First-principles data

* bare W(110) versus amorphous Si3N4 with 4.3 NH2 and 4.3 NH per nm², initial uptake of tetrakis(dimethylamido)hafnium after the inhibitor 1,2,4-triazole (100 Pa; a layer with a one-molecule gap in each cell wherever it stays), precursor at 10 Pa: transition-state theory on rev-vdW-DF2//r²SCAN+rVV10 (no better than guessing on published processes) (remark: this method missed its lab check on sticking probabilities; first steps on ideal surfaces, not a film's selectivity; one patch of a glass that a learned potential made; the slab has a lower form; this approach missed its lab check on selectivity; uptake on W(110) may be too high) orders of magnitude by which uptake on W(110) is faster than on Si3N4 at 150 °C 3.3, orders of magnitude by which uptake on W(110) is faster than on Si3N4 at 250 °C 2.9, orders of magnitude by which uptake on W(110) is faster than on Si3N4 at 350 °C 2.5